Calculated properties

Within r2SCAN ΔSCF on r2SCAN+rVV10 geometries, an O atom (in C3H11AlNO3; bonded to O and Al; accepting an H bond from O) of the adsorbed product of the step O-AlH2(NMe3)* + O3 → O-AlH(NMe3)(OOOH)* (earlier: AlH3(NMe3) binds at O-H and loses H as H2) on α-cristobalite SiO2(101) with 4.9 single silanols per nm² (coverage 0.61 per nm²) (remark: its lab check passed, but had no case like this; the product may have lower forms; less sure, as electrons probably drifted into a level that the hole pulls down) is found to have an EB(O 1s) (adsorbate-free surface E_vac = 0, calibrated to one experimental line) of 538.93 eV, an O 1s relative binding energy (substrate line set to zero) of 0.96 eV and a final-state contribution to the O 1s core-level shift relative to the substrate peak of -0.36 eV.
Within HSE06 ΔSCF on r2SCAN+rVV10 geometries, a surface O atom (bonded to H and Hf, and to Hf of the adsorbate; accepting an H bond from O; 0.3 Å below the adsorbate-free surface's top heavy atom) beside intact adsorbed Hf(NMe2)4 on hydroxylated monoclinic (-111) HfO2 with surface densities of 2.3 × 10¹⁴ cm⁻² terminal OH, 2.3 × 10¹⁴ cm⁻² bridging OH and 2.3 × 10¹⁴ cm⁻² H2O (coverage 0.76 × 10¹⁴ cm⁻²) (remark: its lab check passed, but had no case like this; at best metastable, as a reacted form is lower; a bond of the surface opens) is found to have an EB(O 1s) (adsorbate-free surface E_vac = 0, calibrated to one experimental line) of 536.06 eV and an O 1s relative binding energy (substrate line set to zero) of 1.34 eV.